Computed values

When GaVMoF6 (space group #160) is calculated with r²SCAN+U, the calculated band gap E_g is 2.3 eV.
We ran r²SCAN+rVV10 on LuAu3Te3 (space group R-3c) and found that its magnetic moment per atom is 0.0 μ_B/atom.
When Be2SbO2 (space group P21/c) is calculated with r²SCAN+rVV10, the enthalpy of formation is -2.2 eV/atom.
We ran HSE on Mg3NF3 (space group #221) and found that its magnetic moment per atom is 0.0 μ_B/atom.
When Ag2CdO2 (space group #92) is calculated with r²SCAN, the volume per atom is 16 Å3/atom.
We ran GGA-PBE on AlSbO4 (aluminum antimonate) (space group #14) and found that its D_calc is 5.52 g/cm3 and its cohesive energy E_c is 5.13 eV/atom.
When HfBrCl (space group #11) is calculated with HSEsol, the enthalpy of formation is -1.5 eV/atom.
We ran the learned potential PET-MAD, at its own relaxed structure and not DFT's on Sr2GaOsO6 (space group #166) and found that its equilibrium volume predicted by a machine-learned interatomic potential is 11.98 Å3/atom, its MLIP formation energy (MLIP-relaxed structures) is -2.257 eV/atom and its energy relative to competing phases from a machine-learning potential at its own optimized geometries is 12 meV/atom.